Computed values

tungsten rhenium sulfide (WReS4) (space group C2/m, #12), 2D sheet, 1-layer slab / LDA (remark: doubtful: it includes the strain energy of another functional's geometry) / enthalpy of formation -0.7 eV/atom
gallium aluminum nitride (Ga3AlN4) (space group P3m1, #156) / GGA-PBEsol / enthalpy of formation -0.8 eV/atom
SnGe2Si21 (space group Cmm2, #35) / LDA (remark: doubtful: it includes the strain energy of another functional's geometry) / enthalpy of formation 0.1 eV/atom
molybdenum rhenium selenide (MoReSe4) (space group Cm, #8), 2D sheet, 1-layer slab / rev-vdW-DF2 / enthalpy of formation -0.3 eV/atom
TiNbRh5Cu2Al5 (space group P4mm, #99) / GGA-PBEsol / enthalpy of formation -0.7 eV/atom
Zr5AlSn3 (space group P63/mcm) / LDA / enthalpy of formation -0.7 eV/atom
cadmium zinc selenide (Cd3ZnSe4) (space group Amm2, #38) / GGA-PBEsol / enthalpy of formation -0.6 eV/atom
tungsten molybdenum oxide (WMoO6) (space group Pm, #6) / r²SCAN (remark: doubtful: it includes the strain energy of another functional's geometry) / enthalpy of formation -2.1 eV/atom